According to r²SCAN, Ga (Cmcm, orthorhombic) has a density of states at the Fermi level of 0.31 per eV per atom. According to r²SCAN, YMg11Rh intermetallic (C2/m, monoclinic) has a density of states at the Fermi level of 0.56 per eV per atom. According to r²SCAN, LaAuZn11 intermetallic (C2/m, monoclinic) has a density of states at the Fermi level of 0.25 per eV per atom. According to r²SCAN, La2Ni4Ge3P (P4mm) has a density of states at the Fermi level of 0.62 per eV per atom. According to r²SCAN, TiVMnCo intermetallic (P4mm, tetragonal) has a density of states at the Fermi level of 0.77 per eV per atom. According to r²SCAN, Sr3Pt8Bi intermetallic (R3m, rhombohedral) has a density of states at the Fermi level of 0.53 per eV per atom. At the r²SCAN level, AuGaSb (gold gallium antimonide) (P-1, triclinic) shows a density of states at the Fermi level of 0.30 per eV per atom. At the r²SCAN level, CoNi7 (P-6m2) shows a density of states at the Fermi level of 1.56 per eV per atom. At the r²SCAN level, SrLa3Pd8 intermetallic (P3m1, trigonal) shows a density of states at the Fermi level of 0.65 per eV per atom. At the r²SCAN level, CaNi2Si (calcium nickel silicide) (R-3m, rhombohedral) shows a density of states at the Fermi level of 0.51 per eV per atom. According to r²SCAN, La2Ir2Au intermetallic (Immm, orthorhombic) has a density of states at the Fermi level of 0.60 per eV per atom. At the r²SCAN level, Ca3In2Sn4 intermetallic (C2/m, monoclinic) shows a density of states at the Fermi level of 0.18 per eV per atom. According to r²SCAN, Nb3Mo2Mn intermetallic (Cmmm, orthorhombic) has a density of states at the Fermi level of 0.65 per eV per atom. According to r²SCAN+rVV10, Ce3IrI3 (I4132) has a density of states at the Fermi level of 0.19 per eV per atom. According to r²SCAN, LaCu5Ga7 (Imm2) has a density of states at the Fermi level of 0.25 per eV per atom. According to r²SCAN, NiSi (nickel silicide) (Pmmn, orthorhombic) has a density of states at the Fermi level of 0.25 per eV per atom. At the r²SCAN level, inverse Heusler Fe2NiAl shows a density of states at the Fermi level of 0.31 per eV per atom. According to r²SCAN, Hf3RhN (hafnium rhodium nitride) (Cmcm, orthorhombic) has a density of states at the Fermi level of 0.43 per eV per atom. At the r²SCAN+rVV10 level, Ta3S2 (I4/mmm) shows a density of states at the Fermi level of 0.36 per eV per atom. At the r²SCAN+U level, KPu4Cl12 (Im-3) shows a density of states at the Fermi level of 0.59 per eV per atom. At the r²SCAN level, La2FePtN (lanthanum iron platinum nitride) (P4/mmm, tetragonal) shows a density of states at the Fermi level of 0.54 per eV per atom. According to r²SCAN, Ba4Nb4O11 (barium niobium oxide) (Cmmm, orthorhombic) has a density of states at the Fermi level of 0.28 per eV per atom. At the r²SCAN level, LaAg2Au2 intermetallic (I4/mmm, tetragonal) shows a density of states at the Fermi level of 0.39 per eV per atom. According to r²SCAN, ZrPd5Si (zirconium palladium silicide) (P4/mmm, tetragonal) has a density of states at the Fermi level of 0.25 per eV per atom.